Computed values

r2SCAN+rVV10 predicts that the reaction YCl3* + PMe3(g) → YCl3(PMe3)* at a top Y atom (originally bonded to 5 O) on bare bixbyite Y2O3(111) (1.94 nm² cell) (remark: not checked against measurements; a state may be metastable) has a ΔE of ligand uptake of -0.31 eV.
HSE06-D3(BJ)//r2SCAN+rVV10 predicts that the reaction Cu* + Cl* + HI(g) → CuI* + HCl(g) at a top Cu atom (originally bonded to 3 Cl) on CuCl(110) (1.60 nm² cell) (remark: not checked against measurements; the whole slab distorted, so it may not be the real surface) has a ΔE of ligand uptake of -0.68 eV.
rev-vdW-DF2//r2SCAN+rVV10 gives the reaction Zn* + F* + CF3COOH(g) → Zn(CF3COO)* + HF(g) at a top Zn atom (originally bonded to 5 F) on ZnF2(110) (1.65 nm² cell) (remark: not checked against measurements) a ΔE of ligand uptake of -0.52 eV.
r2SCAN+rVV10 predicts that the reaction Mg(PF3)* + PF3(g) → Mg(PF3)2* at a top Mg atom (originally bonded to 5 Cl) on (10-14) surface of MgCl2 (1.56 nm² surface cell) (remark: not checked against measurements; a state may be metastable) has a ΔE of ligand uptake of 0.44 eV.
HSE06-D3(BJ)//r2SCAN+rVV10 gives the reaction HfBr2* + F* + HBr(g) → HfBr3* + HF(g) at a top Hf atom (originally bonded to 6 F; already out on the surface, 6.3 Å from its lattice site) on fluorinated m-HfO2(-111) with 18.3 F/nm² (restructured surface, 1.31 nm² supercell) (remark: not checked against measurements; the surface has many rebuilt forms, and lower ones may exist; the surface is metastable, as it has a lower form) a ΔE of ligand uptake of 0.13 eV.
ωB97M-V//r2SCAN+rVV10 predicts that the reaction Ni* + F* + H2(g) → NiH* + HF(g) at a top Ni atom (originally bonded to 5 F) on NiF2(110) (1.20 nm² cell) (remark: not checked against measurements) has a ΔE of ligand uptake of 1.21 eV.
ωB97M-V//r2SCAN+rVV10 predicts that the reaction Mg(NH2)* + F* + NH3(g) → Mg(NH2)2* + HF(g) at a top Mg atom (originally bonded to 5 F) on MgF2(110) (1.58 nm² cell) (remark: not checked against measurements; a state may be metastable) has a ΔE of ligand uptake of 1.78 eV.
ωB97M-V//r2SCAN+rVV10 predicts that the reaction Ga* + F* + SiI4(g) → GaI* + SiFI3(g) at a top Ga atom (originally bonded to 3 N and 3 F) on GaN(0001), with three F for every four top Ga atoms (1.40 nm² cell) (remark: not checked against measurements; the polar slab has an unscreened field) has a ΔE of ligand uptake of -1.43 eV.
HSE06-D3(BJ)//r2SCAN+rVV10 gives the reaction Sn(Me2amd)2* + F* + H(Me2amd)(g) → Sn(Me2amd)3* + HF(g) (Me2amd = N,N'-dimethylacetamidinate) at a top Sn atom (originally bonded to 6 F) on (001) surface of SnF4 (1.65 nm² surface cell) (remark: not checked against measurements; a state may be metastable) a ΔE of ligand uptake of 0.27 eV.
r2SCAN+rVV10 predicts that the reaction Sr(HCOO)* + F* + HCOOH(g) → Sr(HCOO)2* + HF(g) at a top Sr atom (originally bonded to 7 F) on (111) surface of SrF2 (1.29 nm² surface cell) (remark: not checked against measurements) has a ΔE of ligand uptake of 0.14 eV.
rev-vdW-DF2//r2SCAN+rVV10 gives the reaction Si(CH3COO)* + CH3COOH(g) → Si(CH3COO)2* + H* (on O) at a top Si atom (originally bonded to 4 O) on amorphous SiO2 presenting 1.4 free OH per nm² (1.45 nm² surface cell) (remark: not checked against measurements; a state may be metastable; another Si also takes a fifth neighbour, which the equation doesn't show; one patch of a glass that a learned potential made; the site is in a strained three-membered ring; the surface is metastable, as it has a lower form) a ΔE of ligand uptake of -0.59 eV.
r2SCAN+rVV10 gives the reaction Sn* + F* + NH3(g) → Sn(NH2)* + HF(g) at a top Sn atom (originally bonded to 5 O and 1 F) on fluorinated (110) face of rutile-phase SnO2 carrying 9.3 fluorine atoms per square nanometer (1.29 nm² surface cell) (remark: not checked against measurements; a state may be metastable; sensitive to the slab's thickness) a ΔE of ligand uptake of 0.36 eV.